ordered SnZr0.5Ti0.5O3 in P4/mmm (constrained to the Pb2ZrTiO6 lattice) was studied in HSEsol, where its calculated minimum vertical band gap equals 2.164 eV.